ordered In₀.₄Al₀.₆P₀.₆Sb₀.₄ (R3m, rhombohedral) (lattice parameters set to Ga₂Al₃P₃Sb₂ values) was studied in DFT (PBEsol), where its density of states within about 0.2 eV of the Fermi level equals 0.094 states/eV per atom.

Within r2SCAN+rVV10, Lu₅YO₉ (P3m1, trigonal) is found to have a volume of 12.7 Å³/atom.

ordered Ba₀.₈Ca₀.₂Se (R-3m, rhombohedral) was studied in optB88-vdW, where its formation energy equals -2.16 eV/atom.

Within r2SCAN meta-GGA, Fe5Si (Cmmm) is found to have a density of 7.347 g/cm³, a mean distance to the nearest neighbour of 2.454 Å, a lattice constant a of 3.902 Å, a lattice constant b of 11.66 Å, a lattice constant c of 3.054 Å and a mean distance from the Si site to its 14 nearest neighbours of 2.628 Å.